First-principles data

According to r2SCAN, ordered In0.75Ga0.25Sb (space group P-43m, No. 215) has a maximum zone-centre phonon frequency ω_max of the modelled cell of 191.7 cm⁻¹ and an energy of mixing ΔE_mix (reference states: InSb and GaSb, both in space group F-43m) of 12.55 meV atom⁻¹.

According to Stillinger-Weber (force field), ordered ZnSe0.5Te0.5 (space group P3m1, No. 156) has a maximum zone-centre phonon frequency ω_max of the modelled cell of 314.3 cm⁻¹.